Computed values

We ran DD-PBE0 on HSE06 geometries on the Mn_i-Au_Si complex in diamond cubic Si (space group Fd-3m) (q = +1, S = 3/2, approximately C_3v symmetry) (remark: may be spin-contaminated; sensitive to the k-mesh) and found that its sum of Au atomic spin populations is -0.19 electrons, its sum of Mn atomic spin populations is 3.63 electrons and its sum of Si atomic spin populations is -0.43 electrons.